DFT results

compound; symmetry; case; experiment; theory; remark; electron effective mass [m0]
tetragonal ZrHf₃O₈; P4̄2m; -; -; GLLB-SC; -; 1.17
trigonal Zr₂S₃Se; P3m1; -; -; GLLB-SC; -; 0.63
orthorhombic Ti₂ZrBa₃O₉; Pmm2; +2% uniaxial strain parallel to [001]; -; r2SCAN meta-GGA; -; 0.81
YAlO3; Imma; +2% biaxial strain in the (001) plane; -; DFT-LDA; -; 0.78
wurtzite AlSb; -; biaxially strained by +2.25% in the (0001) plane; unstrained AlSb (F-43m): electron mass 0.39 m_e (300 K); optB88-vdW; -; 0.14
rhombohedral GaLiS₂; R3̄m; -; -; GGA-PBEsol; -; 0.44
SnGeO4; Cmmm; -3% biaxial strain in the (010) plane; -; GGA-PBEsol; -; 0.21
Sc4InN5; Immm; +0.75% biaxial strain in the (100) plane; -; GGA-PBEsol; doubtful: the differences between the cells may be largely numerical noise or rounding; 0.29
monoclinic Sn₂Hf₂S₇Se; Cm; (001) in-plane biaxial strain of +2%, no out-of-plane cell relaxation; -; GGA-PBEsol; doubtful: the gap is so narrow that the bands may be inverted; 0.51
SrBi2Ta2O9; I4/mmm; -1% biaxial strain in the (001) plane; -; r2SCAN meta-GGA; doubtful: the result may have an error that comes from the set-up or the analysis; 0.47
Ba2SnTiO6; P4/mmm; -3% biaxial strain in the (001) plane, other dimensions held; -; GGA-PBE; doubtful; 0.64
orthorhombic ZnGeCS; Pmm2; -; -; rev-vdW-DF2; -; 0.27
orthorhombic TiZrHf₂O₈; C222; -; -; GGA-PBE; doubtful; 0.94
trigonal Al₅InAs₆; P3m1; -; -; DFT-LDA; doubtful; 0.08
monoclinic Mo₃WS₆Se₂; Pm; +0.5% uniaxial strain parallel to [010]; -; r2SCAN+D3(BJ); doubtful; 0.65
trigonal Mg₂CaSb₂; P3̄m1; -1.2% uniaxial strain parallel to [11̄00]; -; GGA-PBE; -; 0.30
tetragonal ZrTiCa₂O₆; P4/mmm; at 2 GPa; -; mBJ; -; 0.76
trigonal GaYN₂; P3m1; -; -; GGA-PBEsol; -; 0.14
Sc2InAl2N5; Immm; -3% uniaxial strain along [100]; -; GGA-PBEsol; -; 0.65
Ga7AlAs8; Cm; +1% biaxial strain in the (100) plane; -; GGA-PBE; doubtful: the gap is so narrow that the bands may be inverted; 0.02
Sb₂S₃; -; nanosheet; -; r2SCAN meta-GGA; -; 0.21
monoclinic Hg₃S₂Te; C2; P1 atomic arrangement with 13% mixed pairs; -; PBEsol+D3(BJ); -; 0.48
HfWO5; Pmc21; -; -; PBE+U; -; 2.62
trigonal CuNa₂ClBr₂; P3m1; -; -; GGA-PBE; -; 0.31
orthorhombic Hf₂Mg₃O₇; Cmc2₁; -; -; GGA-PBEsol; -; 0.41
KLaTi2O6; P4/mmm; on the lattice of KLaHf2O6; -; r2SCAN meta-GGA; doubtful; 0.77
CdI2-type MgCl₂; -; (0001) in-plane biaxial strain of +1.5%, no out-of-plane cell relaxation; -; GGA-PBEsol; -; 0.37
monoclinic NbYO₄; P2₁; +1.5% uniaxial strain parallel to [001]; -; GGA-PBEsol; -; 1.71
YLuScAlO6; R3; -; -; WC; -; 1.95
GaIn₃Se₃S; -; nanosheet, isotropic in-plane strain of -1.5%; -; r2SCAN meta-GGA; -; 0.25
calcite-type GaBO₃; -; (101̄0) in-plane biaxial strain of +3%, no out-of-plane cell relaxation; -; mBJ; -; 0.53
trigonal Zn₂SSe; P3m1; biaxially strained by +1.5% in the (0001) plane; -; r2SCAN meta-GGA; -; 0.17